Langmuir–Hinshelwood step ZnF(a) + H(a) → Zn(a) + HF(a) on the (111) face of Rh | r2SCAN+rVV10//rev-vdW-DF2 (remark: the same calculation in rev-vdW-DF2 missed its lab check; the saddle is only one stage's, and another may be higher; DFT didn't follow the whole path; the slab's lower magnetic state isn't used; the top lies below the separated reactants or products) | transition-state energy relative to the separately adsorbed reactants 1.01 eV
surface reaction MoO(NH$_2$)Cl(ads) + H(ads) → MoO(NH$_2$)(ads) + HCl(ads) on Mo/N-terminated β-Mo$_2$N(001) | optB88-vdW//rev-vdW-DF2 (remark: the same calculation in rev-vdW-DF2 missed its lab check; only an estimate, as no saddle converged) | transition-state energy relative to the separately adsorbed reactants 3.33 eV
the reaction RuF5* + Si(CH3)3* → RuF4* + SiF(CH3)3* on Ru(0001) | RPBE//rev-vdW-DF2 (remark: a lower minimum lies just before the saddle; further bonds break past the saddle) | transition-state energy relative to the separately adsorbed reactants 0.68 eV
step from cyclo[C(CC)CCH(O)CHCHCH]* and O* (initial state) to cyclo[C(CC)CCH(O)CCHCH]* and OH* (final state) on the Mo(111) facet | r2SCAN+rVV10//rev-vdW-DF2 (remark: the same calculation in rev-vdW-DF2 missed its lab check) | transition-state energy relative to the separately adsorbed reactants 1.82 eV